First-principles data

At the HSE06 level, Ca2BaS3 (Immm) shows a volume per atom of 27.6 Å³ per atom.
According to PET-OMat-S (machine-learned potential), ordered Sn0.25Si0.25Ge0.5 (Fmm2) (+3% isotropic strain within the (010) plane) has a volume per atom of 28.4 Å³ per atom.
According to rSCAN, AlTa4Ge (I422) has a volume per atom of 16.9 Å³ per atom.
According to r²SCAN+SOC, TlLi2AsI6 (R-3) has a volume per atom of 37.9 Å³ per atom.